Calculated properties

Calculations on an O atom (bonded to 1 In and 3 Zn; 3.15 Å from the defect) at interstitial H (charge -1; as H on metal; nearest metals Zn at 1.6 Å, Zn at 1.8 Å, Zn at 2.2 Å, Zn at 3.3 Å and Zn at 3.3 Å) in amorphous In-Zn-O with In:Zn = 1:5 with HSE06 on r2SCAN geometries (remark: such values missed their lab check; a learned potential made the glass; usually not the lowest form at this charge; includes a lasting rearrangement of the glass) yield an oxygen-17 quadrupolar coupling C_Q of -2.28 MHz. With r2SCAN with semicore states, we obtain for an O atom (bonded to 1 Ga and 3 Zn at 1.90 to 2.03 Å) in amorphous Ga-Zn-O with Ga:Zn = 2:1 (undefected host, quenched structure no. 5) (remark: such values missed their lab check; a learned potential made the glass) an oxygen-17 quadrupolar coupling C_Q of 1.30 MHz. Calculations on an O atom (bonded to 1 In and 4 Zn; 3.98 Å from the defect) at interstitial H (charge -1; as a hydroxyl; nearest metals Zn at 2.2 Å, Zn at 2.5 Å, Zn at 2.6 Å, In at 2.8 Å and In at 2.9 Å) in amorphous In-Zn oxide (In:Zn = 1:2) with LAK on r2SCAN geometries (remark: such values missed their lab check; a learned potential made the glass; it may ionize in a larger cell; metals trap two of the electrons, and in HSE06 such forms are almost never as stable as charge +1) yield an oxygen-17 quadrupolar coupling C_Q of 1.29 MHz. Calculations on an O atom (bonded to 3 Ga; 2.76 Å from the defect) at an O vacancy holding one H (charge +1; as H on metal; the missing O was bonded to 3 Ga; nearest metals Ga at 2.0 Å, Ga at 2.1 Å, Ga at 2.2 Å, In at 3.5 Å and In at 3.7 Å) in amorphous In-Ga-O with In:Ga = 1:5 with LAK on r2SCAN geometries (remark: such values missed their lab check; a learned potential made the glass) yield an oxygen-17 quadrupolar coupling C_Q of 4.41 MHz. With r2SCAN meta-GGA, we obtain for an O atom (bonded to 3 In; 3.73 Å from the defect) at interstitial H (charge -1; as H on metal; nearest metals In at 1.8 Å, In at 1.9 Å, Ga at 2.8 Å, In at 3.1 Å and In at 3.4 Å) in amorphous In-Ga-O with In:Ga = 3:1 (remark: such values missed their lab check; a learned potential made the glass; usually not the lowest form at this charge) an oxygen-17 quadrupolar coupling C_Q of 5.26 MHz and an electric-field-gradient (EFG) asymmetry η of 0.43. Calculations on an O atom (neighbours Zn at 1.90 Å (which has 4 O), In at 2.07 Å (5 O), In at 2.11 Å (5 O); 2.89 Å from the defect) at an O vacancy (charge +2; the missing O was bonded to 3 In and 1 Zn; nearest metals Zn at 2.1 Å, In at 2.5 Å, In at 2.6 Å, In at 2.8 Å and Zn at 3.1 Å) in amorphous mixed oxide of indium, gallium and zinc in the atomic proportions 5:1:3 with HSE06 on r2SCAN geometries (remark: such values missed their lab check; a learned potential made the glass; includes a lasting rearrangement of the glass) yield an oxygen-17 quadrupolar coupling C_Q of 4.81 MHz and an electric-field-gradient (EFG) asymmetry η of 0.30. Calculations on an O atom (bonded to 1 Ga and 2 Zn; 3.00 Å from the defect) at an O vacancy (charge +2; the missing O was bonded to 1 Ga and 3 Zn; nearest metals Zn at 2.0 Å, Zn at 2.0 Å, Ga at 2.2 Å, Zn at 2.8 Å and Ga at 3.0 Å) in amorphous In-Ga-Zn oxide (In:Ga:Zn = 1:3:6) with HSE06 on r2SCAN geometries (remark: such values missed their lab check; a learned potential made the glass; includes a lasting rearrangement of the glass; the sign means little, as η is near 1) yield an oxygen-17 quadrupolar coupling C_Q of -4.43 MHz. With r2SCAN meta-GGA, we obtain for an O atom (bonded to 2 In and 1 Ga; 3.30 Å from the defect) at an O vacancy with one H 2.9 Å away (charge -1; as H on metal; the missing O was bonded to 1 In, 1 Ga and 2 Zn; the metals nearest to the vacant site are Ga at 1.7 Å, In at 1.9 Å, Zn at 2.2 Å, Zn at 2.3 Å and In at 3.6 Å) in amorphous mixed oxide of indium, gallium and zinc in the atomic proportions 3:2:1 (remark: such values missed their lab check; a learned potential made the glass; it may ionize in a larger cell; metals trap two of the electrons, and in HSE06 such forms are almost never as stable as charge +1) an oxygen-17 quadrupolar coupling C_Q of 4.00 MHz and an electric-field-gradient (EFG) asymmetry η of 0.20. Calculations on an O atom (bonded to 4 Zn; 2.63 Å from the defect) at an O vacancy holding two H (charge 0; as two H on metals; the missing O was bonded to 1 Ga and 3 Zn; nearest metals Ga at 1.7 Å, Zn at 2.2 Å, Zn at 2.4 Å, Zn at 2.5 Å and Zn at 3.3 Å) in amorphous Ga-Zn-O with Ga:Zn = 1:2 with LAK on r2SCAN geometries (remark: such values missed their lab check; a learned potential made the glass; includes a lasting rearrangement of the glass) yield an oxygen-17 quadrupolar coupling C_Q of -1.20 MHz. Calculations on an O atom (bonded to 4 Zn; 3.51 Å from the defect) at an O vacancy holding one H (charge -1; as H on metal; the missing O was bonded to 1 In and 2 Zn; nearest metals Zn at 1.6 Å, Zn at 1.8 Å, In at 1.8 Å, In at 2.8 Å and Zn at 2.8 Å) in amorphous mixed oxide of indium, gallium and zinc in the atomic proportions 1:1:4 with HSE06 on r2SCAN geometries (remark: such values missed their lab check; a learned potential made the glass; metals trap two of the electrons, and in HSE06 such forms are almost never as stable as charge +1) yield an oxygen-17 quadrupolar coupling C_Q of 0.95 MHz. Calculations on an O atom (bonded to 3 In and 1 Ga; 3.63 Å from the defect) at interstitial H (charge -1; as a hydroxyl; nearest metals Ga at 2.4 Å, Ga at 2.6 Å, In at 2.6 Å, Ga at 2.7 Å and In at 3.0 Å) in amorphous In-Ga-O with In:Ga = 1:2 with LAK on r2SCAN geometries (remark: such values missed their lab check; a learned potential made the glass; metals trap two of the electrons, and in HSE06 such forms are almost never as stable as charge +1) yield an oxygen-17 quadrupolar coupling C_Q of -2.58 MHz. With r2SCAN meta-GGA, we obtain for an O atom (bonded to 1 In and 2 Ga; 2.98 Å from the defect) at an O vacancy (charge 0; the missing O was bonded to 4 In; nearest metals In at 1.8 Å, In at 1.9 Å, In at 2.3 Å, In at 2.8 Å and Zn at 3.8 Å) in amorphous In-Ga-Zn oxide (In:Ga:Zn = 3:1:1) (remark: such values missed their lab check; a learned potential made the glass; the structure isn't a minimum in HSE06; includes a lasting rearrangement of the glass) an oxygen-17 quadrupolar coupling C_Q of 5.41 MHz and an electric-field-gradient (EFG) asymmetry η of 0.33. With LAK on r2SCAN geometries, we obtain for an O atom (bonded to 1 In and 3 Ga; 3.21 Å from the defect) at an O vacancy holding one H (charge -1; as H on metal; the missing O was bonded to 3 In and 1 Ga; nearest metals Ga at 1.7 Å, In at 2.0 Å, In at 2.4 Å, In at 2.7 Å and In at 2.9 Å) in amorphous In-Ga oxide (In:Ga = 1:1) (remark: such values missed their lab check; a learned potential made the glass; the structure isn't a minimum in HSE06; it may ionize in a larger cell; metals trap two of the electrons, and in HSE06 such forms are almost never as stable as charge +1) an oxygen-17 quadrupolar coupling C_Q of -2.65 MHz. Calculations on an O atom (bonded to 2 In and 2 Zn; to 1 In and 3 Zn without the defect; 2.50 Å from the defect) at an O vacancy (charge +2; the missing O was bonded to 1 In and 2 Zn; nearest metals In at 2.2 Å, Zn at 2.7 Å, Zn at 2.8 Å, Zn at 2.8 Å and Zn at 3.0 Å) in amorphous mixed oxide of indium, gallium and zinc in the atomic proportions 5:1:6 with LAK on r2SCAN geometries (remark: such values missed their lab check; a learned potential made the glass; includes a lasting rearrangement of the glass) yield an oxygen-17 quadrupolar coupling C_Q of -2.78 MHz. With r2SCAN meta-GGA, we obtain for an O atom (of a hydroxyl; neighbours In at 2.21 Å (which has 6 O), In at 2.22 Å (6 O), Ga at 2.23 Å (5 O); H at 0.965 Å; 0.96 Å from the defect) at interstitial H (charge +1; as a hydroxyl; nearest metals Ga at 2.6 Å, In at 2.7 Å, In at 2.7 Å, Ga at 3.0 Å and Zn at 3.4 Å) in amorphous-phase InGaZnO₄ (remark: such values missed their lab check; a learned potential made the glass; includes a lasting rearrangement of the glass) an oxygen-17 quadrupolar coupling C_Q of -6.68 MHz and an electric-field-gradient (EFG) asymmetry η of 0.33. With HSE06 on r2SCAN geometries, we obtain for an O atom (of a hydroxyl; neighbours Ga at 1.94 Å (which has 5 O), In at 2.36 Å (6 O); H at 0.968 Å; 0.97 Å from the defect) at interstitial H (charge -1; as a hydroxyl; nearest metals Ga at 2.4 Å, Ga at 2.7 Å, In at 2.8 Å, In at 3.0 Å and Ga at 3.1 Å) in amorphous mixed oxide of indium, gallium and zinc in the atomic proportions 1:4:1 (remark: such values missed their lab check; a learned potential made the glass; metals trap two of the electrons, and in HSE06 such forms are almost never as stable as charge +1; the sign means little, as η is near 1) an oxygen-17 quadrupolar coupling C_Q of 7.44 MHz and an electric-field-gradient (EFG) asymmetry η of 0.82. Calculations on an O atom (bonded to 4 In; 3.40 Å from the defect) at an O vacancy (charge +2; the missing O was bonded to 1 In and 2 Ga; nearest metals Ga at 2.6 Å, In at 2.7 Å, In at 2.9 Å, Ga at 2.9 Å and Ga at 3.5 Å) in amorphous In-Ga-O with In:Ga = 2:1 with HSE06 on r2SCAN geometries (remark: such values missed their lab check; a learned potential made the glass; includes a lasting rearrangement of the glass) yield an oxygen-17 quadrupolar coupling C_Q of 3.07 MHz. With LAK on r2SCAN geometries, we obtain for an O atom (bonded to 2 In and 1 Zn; 3.50 Å from the defect) at an O vacancy (charge +2; the missing O was bonded to 4 In; nearest metals In at 2.4 Å, In at 2.5 Å, In at 2.5 Å, In at 2.7 Å and Zn at 3.5 Å) in amorphous In-Zn-O with In:Zn = 2:1 (remark: such values missed their lab check; a learned potential made the glass) an oxygen-17 quadrupolar coupling C_Q of 4.51 MHz. Calculations on an O atom (bonded to 4 In at 2.12 to 2.38 Å) (the higher in coupling of 2 such) in amorphous In-Zn oxide (In:Zn = 5:1) (defect-free, quenched sample 7) with r2SCAN with semicore states (remark: such values missed their lab check; a learned potential made the glass) yield an oxygen-17 quadrupolar coupling C_Q of -1.26 MHz. With LAK on r2SCAN geometries, we obtain for an O atom (bonded to 2 In and 1 Ga; 3.39 Å from the defect) at an O vacancy (charge +2; the missing O was bonded to 1 In and 2 Ga; nearest metals In at 1.9 Å, Ga at 2.5 Å, Ga at 2.6 Å, Ga at 3.0 Å and Ga at 3.3 Å) in amorphous mixed oxide of indium, gallium and zinc in the atomic proportions 2:3:1 (remark: such values missed their lab check; a learned potential made the glass) an oxygen-17 quadrupolar coupling C_Q of 5.41 MHz. With HSE06 on r2SCAN geometries, we obtain for an O atom (bonded to 3 Ga; 2.23 Å from the defect) at interstitial H (charge -1; as H on metal; nearest metals Ga at 1.7 Å, Ga at 1.8 Å, Ga at 2.6 Å, Ga at 2.9 Å and Ga at 3.2 Å) in amorphous-phase Ga₂O₃ (remark: such values missed their lab check; a learned potential made the glass; usually not the lowest form at this charge) an oxygen-17 quadrupolar coupling C_Q of 5.25 MHz. Calculations on an O atom (bonded to 3 Ga; 3.55 Å from the defect) at interstitial H (charge -1; as H on metal; nearest metals Ga at 1.6 Å, Ga at 2.3 Å, Ga at 2.6 Å, Ga at 3.0 Å and Ga at 3.2 Å) in amorphous Ga-Zn-O with Ga:Zn = 5:1 with r2SCAN meta-GGA (remark: such values missed their lab check; a learned potential made the glass; usually not the lowest form at this charge) yield an oxygen-17 quadrupolar coupling C_Q of 4.86 MHz and an electric-field-gradient (EFG) asymmetry η of 0.26. Calculations on an O atom (bonded to 1 Ga and 3 Zn; 3.56 Å from the defect) at an O vacancy (charge 0; the missing O was bonded to 1 Ga and 3 Zn; nearest metals Ga at 1.4 Å, Zn at 1.7 Å, Zn at 2.0 Å, Zn at 2.3 Å and Zn at 3.4 Å) in amorphous Ga-Zn-O with Ga:Zn = 1:5 with HSE06 on r2SCAN geometries (remark: such values missed their lab check; a learned potential made the glass) yield an oxygen-17 quadrupolar coupling C_Q of 2.99 MHz. With HSE06 on r2SCAN geometries, we obtain for an O atom (bonded to 3 In; 2.49 Å from the defect) at interstitial H (charge +1; as a hydroxyl; nearest metals In at 2.6 Å, In at 2.7 Å, In at 2.7 Å, In at 3.0 Å and In at 3.1 Å) in amorphous mixed oxide of indium, gallium and zinc in the atomic proportions 4:1:1 (remark: such values missed their lab check; a learned potential made the glass) an oxygen-17 quadrupolar coupling C_Q of 5.84 MHz.